First-principles data

NiPd2Tl (P4/mmm) by r²SCAN -> calculated band gap 0.0 eV
CsAcS2 (11-20) (R-3m), 8.9 Å film by PBEsol -> calculated band gap 2.4 eV
Sc3Ta2NbC6 (010) (C2/m), 4.8 Å film by HSE06 -> calculated band gap 0.0 eV
Ru2Co (11-20) (P-6m2), 4.0 Å film by PBEsol+DMFT -> calculated band gap 0.0 eV
Ca2Ag2AlGa5 (Amm2) by PBEsol -> calculated band gap 0.0 eV
Ca3Zn2Ge4 (010) (C2/m), 4.2 Å film by r²SCAN+D3(BJ) -> calculated band gap 0.0 eV
LiBeAs (11-20) (P6_3mc), 7.7 Å film by HSE06 -> calculated band gap 1.5 eV
Co3Pd3Ni (11-20) (R3m), 3.9 Å film by PBEsol -> calculated band gap 0.0 eV